Calculations on the full-Heusler Co<sub>2</sub>SiTi(110) surface (t<sub>film</sub> = 6.0 Å) with DFT (PBEsol) yield a surface formation energy of 2.10 J/m2.

Calculations on the trigonal Al<sub>3</sub>Cu<sub>3</sub>Ir<sub>2</sub>(11-20) surface [P3m1] (t<sub>film</sub> = 10.4 Å) with DFT (PBEsol) yield a surface formation energy of 1.75 J/m2.

Calculations on the (10-11) surface of AgCu8 [R-3] (7.6 Å film) with SG4 (remark: doubtful: it includes the strain energy of another functional's geometry) yield a surface formation energy of 1.93 J/m2.

Calculations on the trigonal MoTa<sub>2</sub>Ti<sub>6</sub>(0001) surface [P-3] (t<sub>film</sub> = 8.4 Å) with DFT (PBEsol) yield a surface formation energy of 2.27 J/m2.

With PET-OMat-S (machine-learned potential), we obtain for the tetragonal La<sub>3</sub>PtTe<sub>2</sub>(100) surface [I4/mmm] (t<sub>film</sub> = 6.7 Å) a surface formation energy of 0.70 J/m2.

With DFT (PBEsol), we obtain for the tetragonal GeLaTi(100) surface [P4/nmm] (t<sub>film</sub> = 4.1 Å) a surface formation energy of 1.33 J/m2.

Calculations on the hexagonal CoCu<sub>3</sub>(11-20) surface [P-6m2] (t<sub>film</sub> = 7.5 Å) with r2SCAN meta-GGA yield a surface formation energy of 1.95 J/m2.

Calculations on the trigonal Ga<sub>2</sub>Mn<sub>2</sub>Sn(0001) surface [P-3m1] (t<sub>film</sub> = 5.0 Å) with optPBE-vdW yield a surface formation energy of 1.20 J/m2.